First-principles data

r2SCAN+rVV10 predicts that the reaction Al-N + H2S → Al-SH + H-N of one molecule with one Al-N bond in non-crystalline AlN (at one 1.84 Å bond picked for a low transition state, with the attacked Al bonded to 4 N, and the leaving N to 4 Al at angles of 87°, 119° and 125° to the bond, with the molecule beside it, before it reacts) (remark: a learned potential made the glass; other bonds change too) has a distance from the attacked Al to the leaving N of 1.86 Å, a distance from the attacked Al to the molecule's S of 2.41 Å, a distance from the molecule's S to the transferred H of 1.37 Å and a distance from the leaving N to the transferred H of 2.61 Å.